Formula	Symmetry	Theory	Heat of formation [eV/atom]
monoclinic AgZn<sub>2</sub>In	Cm	r2SCAN	0.1
Zr3Al2N	P4132	r2SCAN	-1.0
monoclinic MnPd<sub>8</sub>Pt<sub>2</sub>	C2/m	r2SCAN	-0.2
Sc6AsO12	R-3	r2SCAN	-3.3
K3Se2S	P-62m	r2SCAN+rVV10	-1.1
cubic Ba<sub>2</sub>NiAgZn<sub>6</sub>	Fm-3m	r2SCAN	-0.1
La3Ga4Al2	C2/m	r2SCAN	-0.7
monoclinic Li<sub>2</sub>PbBiCl<sub>8</sub>	P2/m	r2SCAN+rVV10	-1.4